Calculated properties

Crystal & Symmetry & Functional & Result \\
\hline
CsRhS$_3$U & Cmcm & r2SCAN+rVV10 & largest spin magnetic moment in an atom-centered sphere 1.42 μ_B; energy of the lowest competing magnetic order relative to the lowest altermagnetic order -0.3 meV per magnetic atom \\
CoGaRuZn & I$\bar{4}$m2 & DFT-r2SCAN & largest spin magnetic moment in an atom-centered sphere 1.68 μ_B \\
CrCuS$_4$Sn & Imma & DFT-r2SCAN & largest spin magnetic moment in an atom-centered sphere 2.76 μ_B; energy of the lowest competing magnetic order relative to the lowest altermagnetic order -25 meV per magnetic atom \\
Ti6AlSb & Amm2 & DFT-r2SCAN & largest spin magnetic moment in an atom-centered sphere 0.89 μ_B \\